Calculated properties

* monoclinic Hg2OCl [#15], electron carriers: r2SCAN with spin–orbit coupling Seebeck coefficient at 300 K (doping 1e+18 per cm³) -613 μV/K, Seebeck coefficient at 300 K (doping 1e+19 per cm³) -416 μV/K, Seebeck coefficient at 300 K (doping 1e+20 per cm³) -223 μV/K, Seebeck coefficient at 300 K (doping 1e+21 per cm³) -59 μV/K
* hexagonal WSeS (tungsten sulfoselenide) [#187], p-type conduction: r2SCAN with spin–orbit coupling (remark: The undoped crystal's own electrons and holes change the coefficient by 10 μV/K or more up to 10¹⁸ per cm³ at 600 K and up to 10¹⁹ at 900 K, and the second set's often at heavier doping and lower temperature too. Those values hang on the gap, and on giving electrons and holes the same relaxation time. r2SCAN usually makes a gap too narrow. HSE06 gives these bands a gap of 0.98 eV) Seebeck coefficient at 300 K (doping 1e+18 per cm³) 485 μV/K, Seebeck coefficient at 300 K (doping 1e+19 per cm³) 289 μV/K, Seebeck coefficient at 300 K (doping 1e+20 per cm³) 117 μV/K, Seebeck coefficient at 300 K (doping 1e+21 per cm³) 22 μV/K
* anti-bixbyite zinc nitride, p-type conduction: HSE06 with spin–orbit coupling Seebeck coefficient at 300 K (doping 1e+18 per cm³) 640 μV/K, Seebeck coefficient at 300 K (doping 1e+19 per cm³) 442 μV/K, Seebeck coefficient at 300 K (doping 1e+20 per cm³) 247 μV/K, Seebeck coefficient at 300 K (doping 1e+21 per cm³) 83 μV/K
* tetragonal magnesium fluoride, p-type conduction: r2SCAN with spin–orbit coupling Seebeck coefficient at 300 K (doping 1e+18 per cm³) 639 μV/K, Seebeck coefficient at 300 K (doping 1e+19 per cm³) 441 μV/K, Seebeck coefficient at 300 K (doping 1e+20 per cm³) 248 μV/K, Seebeck coefficient at 300 K (doping 1e+21 per cm³) 91 μV/K
* HP2-SiS2 [P21/c], electrons: r2SCAN with spin–orbit coupling Seebeck coefficient at 300 K (doping 1e+18 per cm³) -542 μV/K, Seebeck coefficient at 300 K (doping 1e+19 per cm³) -345 μV/K, Seebeck coefficient at 300 K (doping 1e+20 per cm³) -154 μV/K, Seebeck coefficient at 300 K (doping 1e+21 per cm³) -28 μV/K
* Hg2ZnSe3 [Cc], holes: HSE06 with spin–orbit coupling Seebeck coefficient at 300 K (doping 1e+18 per cm³) 473 μV/K, Seebeck coefficient at 300 K (doping 1e+19 per cm³) 282 μV/K, Seebeck coefficient at 300 K (doping 1e+20 per cm³) 119 μV/K, Seebeck coefficient at 300 K (doping 1e+21 per cm³) 43 μV/K
* orthorhombic KTaB2O6 [#31], p-type conduction: HSE06 with spin–orbit coupling Seebeck coefficient at 300 K (doping 1e+18 per cm³) 715 μV/K, Seebeck coefficient at 300 K (doping 1e+19 per cm³) 517 μV/K, Seebeck coefficient at 300 K (doping 1e+20 per cm³) 318 μV/K, Seebeck coefficient at 300 K (doping 1e+21 per cm³) 124 μV/K
* monoclinic ZnZrNb2O8 (zinc zirconium niobium oxide) [#3], electron carriers: r2SCAN with spin–orbit coupling Seebeck coefficient at 300 K (doping 1e+18 per cm³) -698 μV/K, Seebeck coefficient at 300 K (doping 1e+19 per cm³) -500 μV/K, Seebeck coefficient at 300 K (doping 1e+20 per cm³) -306 μV/K, Seebeck coefficient at 300 K (doping 1e+21 per cm³) -134 μV/K
* monoclinic PtSe4 (platinum selenide) [#14], p-type conduction: HSE06 with spin–orbit coupling Seebeck coefficient at 300 K (doping 1e+18 per cm³) -6 μV/K, Seebeck coefficient at 300 K (doping 1e+19 per cm³) -3 μV/K, Seebeck coefficient at 300 K (doping 1e+20 per cm³) 25 μV/K, Seebeck coefficient at 300 K (doping 1e+21 per cm³) 28 μV/K
* monoclinic CaCuScSe3 (calcium copper scandium selenide) [#11], p-type conduction: r2SCAN with spin–orbit coupling (remark: The undoped crystal's own electrons and holes change the coefficient by 10 μV/K or more up to 10¹⁸ per cm³ at 600 K and up to 10¹⁹ at 900 K, and the second set's often at heavier doping and lower temperature too. Those values, of which some even have their sign reversed, hang on the gap, and on giving electrons and holes the same relaxation time. r2SCAN usually makes a gap too narrow. HSE06 gives these bands a gap of 1.21 eV) Seebeck coefficient at 300 K (doping 1e+18 per cm³) 571 μV/K, Seebeck coefficient at 300 K (doping 1e+19 per cm³) 374 μV/K, Seebeck coefficient at 300 K (doping 1e+20 per cm³) 188 μV/K, Seebeck coefficient at 300 K (doping 1e+21 per cm³) 24 μV/K
* monoclinic LaAsP4 [#11], electron carriers: HSE06 with spin–orbit coupling Seebeck coefficient at 300 K (doping 1e+18 per cm³) -397 μV/K, Seebeck coefficient at 300 K (doping 1e+19 per cm³) -206 μV/K, Seebeck coefficient at 300 K (doping 1e+20 per cm³) -64 μV/K
* Sn3O4 [Pbam], electrons: HSE06 with spin–orbit coupling Seebeck coefficient at 300 K (doping 1e+18 per cm³) -618 μV/K, Seebeck coefficient at 300 K (doping 1e+19 per cm³) -420 μV/K, Seebeck coefficient at 300 K (doping 1e+20 per cm³) -225 μV/K, Seebeck coefficient at 300 K (doping 1e+21 per cm³) -56 μV/K
* Y4Al2O9 [P21/c], electrons: HSE06 with spin–orbit coupling Seebeck coefficient at 300 K (doping 1e+18 per cm³) -398 μV/K, Seebeck coefficient at 300 K (doping 1e+19 per cm³) -208 μV/K, Seebeck coefficient at 300 K (doping 1e+20 per cm³) -66 μV/K
* orthorhombic HfSnO4 (hafnium tin oxide) [#65], p-type conduction: r2SCAN with spin–orbit coupling Seebeck coefficient at 300 K (doping 1e+18 per cm³) 568 μV/K, Seebeck coefficient at 300 K (doping 1e+19 per cm³) 370 μV/K, Seebeck coefficient at 300 K (doping 1e+20 per cm³) 184 μV/K, Seebeck coefficient at 300 K (doping 1e+21 per cm³) 57 μV/K
* monoclinic ordered SnTe0.2Se0.8 [#12], p-type conduction: r2SCAN with spin–orbit coupling (remark: The undoped crystal's own electrons and holes change the coefficient by 10 μV/K or more up to 10¹⁸ per cm³ at 300 K, up to 10¹⁹ at 600 K and up to 10²⁰ at 900 K, and the second set's often at heavier doping and lower temperature too. Those values, of which some even have their sign reversed, hang on the gap, and on giving electrons and holes the same relaxation time. r2SCAN usually makes a gap too narrow. HSE06 gives these bands a gap of 0.14 eV) Seebeck coefficient at 300 K (doping 1e+18 per cm³) 132 μV/K, Seebeck coefficient at 300 K (doping 1e+19 per cm³) 227 μV/K, Seebeck coefficient at 300 K (doping 1e+20 per cm³) 73 μV/K, Seebeck coefficient at 300 K (doping 1e+21 per cm³) 42 μV/K
* orthorhombic ordered Hg0.5Zn0.5Te [#31], electron carriers: r2SCAN with spin–orbit coupling (remark: The undoped crystal's own electrons and holes change the coefficient by 10 μV/K or more up to 10¹⁸ per cm³ at 900 K, and the second set's often at heavier doping and lower temperature too. Those values hang on the gap, and on giving electrons and holes the same relaxation time. r2SCAN usually makes a gap too narrow. HSE06 gives these bands a gap of 0.72 eV) Seebeck coefficient at 300 K (doping 1e+18 per cm³) -133 μV/K, Seebeck coefficient at 300 K (doping 1e+19 per cm³) -44 μV/K